{"formula": "Tl2Ni3PdSe6", "sg": "P-3m1, #164", "xc": "r2SCAN meta-GGA", "field gradient Vzz (Se) [×10²¹ V/m²]": -9.44, "field gradient's asymmetry (Se)": 0.29}
{"formula": "langasite-type Sr3Fe3NbSi2O14", "xc": "r2SCAN+U", "field gradient Vzz (Sr) [×10²¹ V/m²]": -2.35, "field gradient's asymmetry (Sr)": 0.71, "quadrupole coupling size (Sr) [MHz]": 17.3, "highest NQR line (Sr) [MHz]": 2.76, "field gradient Vzz (Fe) [×10²¹ V/m²]": -6.03, "field gradient's asymmetry (Fe)": 0.03}